Computed values

ωB97M-V/SMD//B3LYP-D4 with no outer waters predicts that aqueous [TiO(HPO4)(H2O)4] (distorted octahedral, singlet, ligand bound by 1 phosphoryl O, protonated at phosphoryl O; ligand, in any protonation state: phosphate) has a Wiberg bond order from Ti to the ligand's phosphoryl O of 0.69, a WBI for the terminal Ti–oxo bond of 1.97, a smallest Ti–O(water) Wiberg bond index (WBI) of 0.17 and a maximum titanium–water bond order (Wiberg) of 0.38.